Computed values

We ran DFT-r2SCAN on Dy3Ni7B2 (P63/mmc) and found that its formation energy is -0.52 eV per atom.

We ran DFT-r2SCAN on Zr5Pb3Se (P63/mcm) and found that its calculated E_gap with SO coupling is 0.00 eV.

When Fe14NiRh (Cmmm) is calculated with DFT-r2SCAN, the calculated Eg is 0.00 eV.

We ran DFT-r2SCAN on zinc (Zn) (P63/mmc) and found that its interband ε2 at 0.5 eV is 41, its interband ε2 at 0.75 eV is 11, its interband ε2 at 1 eV is 3.4, its interband ε2 at 1.25 eV is 2.3, its interband ε2 at 1.5 eV is 26 and its interband ε2 at 2 eV is 59.

We ran DFT-r2SCAN on Ta6Fe5Ru (Cmmm) and found that its V/N is 14.6 A^3/atom.

We ran DFT-r2SCAN on Ba5Al5Bi (P-6m2) and found that its average net Bader charge per Ba atom is 1.07 e, its average net Bader charge per Al atom is -0.70 e and its average net Bader charge per Bi atom is -1.88 e.

We ran DFT-r2SCAN on Ba2SiS8O28 (P21/c) and found that its formation energy relative to the convex hull is 0.0 meV atom⁻¹, its atomisation energy per atom is 4.60 eV per atom and its ρ is 2.70 g cm⁻³.

When La3GeBi (Cmcm) is calculated with r2SCAN+rVV10, the elastic tensor component C11 is 89.0 GPa, the elastic tensor component C12 is 33.0 GPa, the elastic tensor component C13 is 28.0 GPa, the elastic tensor component C22 is 49.5 GPa, the elastic tensor component C23 is 31.7 GPa and the elastic tensor component C33 is 117 GPa.

We ran r2SCAN shifted to the HSE06 gap on LaAlUO6 (P-31c) and found that its long-wavelength limit of the optical refractive index n∞ is 1.99, its high-frequency dielectric constant is 3.97, its 589 nm refractive index is 2.04, its birefringence Δn at long wavelengths is 0.086, its optical anisotropy Δn (589 nm) is 0.094 and its Abbe value is 29.

When C10H13BrO2 (P21) is calculated with r2SCAN+rVV10, the E(VB) − E(VB−1) is 0.00 eV.

When LaPd2As2 (P4/nmm) is calculated with DFT-r2SCAN, the plasma energy is 3.89 eV, the r.m.s. Fermi speed is 6.13 ×10⁵ m/s, the ρ·λ is 20.7 ×10⁻¹⁶ Ω m², the minimum plasma frequency is 2.71 eV, the largest intraband plasma frequency is 4.36 eV and the best-axis ρλ is 16.1 ×10⁻¹⁶ Ω m².

We ran DFT-r2SCAN on Y4NiIn (F-43m) and found that its NN Y–Ni separation is 2.81 Å, its nearest-neighbour In–In distance is 3.18 Å and its NN Y–In separation is 3.23 Å.

When η′-Cu6Sn5 is calculated with DFT-r2SCAN, the unscreened plasma energy of the conduction electrons is 5.87 eV, the unscreened plasma energy (minimum over polarisation directions) is 5.60 eV, the position of the lowest plasmon resonance is 14.40 eV, the localised surface plasmon Q factor (−ε1/ε2) for 633 nm light is 0.99, the solar absorptivity of the opaque material is 22 % and the visible light transmittance of a 10 nm film is 17 %.

We ran DFT-r2SCAN on Ba2LaCu6 (P6/mmm) and found that its optical absorption per unit volume of a small spherical particle in water between 400 and 700 nm is 23 μm²/μm³ and its optical absorption per unit volume of a small spherical particle in water between 700 and 1350 nm is 6.6 μm²/μm³.

We ran DFT-r2SCAN on Gd2ZrO5 (Cmcm) and found that its mean Bader basin volume V_Bader of Gd is 15.8 Å³, its mean Bader basin volume V_Bader of Zr is 10.8 Å³ and its mean Bader basin volume V_Bader of O is 17.3 Å³.

When C11H18N4O2S2 (P-1) is calculated with r2SCAN+rVV10 shifted to the HSE06 gap, the photon energy at which the direct absorption coefficient reaches 1 μm⁻¹ is 3.55 eV, the calculated absorption edge offset above Eg is 0.04 eV, the photon energy at which the direct absorption coefficient reaches 10 μm⁻¹ is 3.64 eV, the α_direct at λ = 589 nm is 0.00 per μm and the ideal solar cell efficiency for a 0.5 μm thick absorber with direct absorption only is 1.1 %.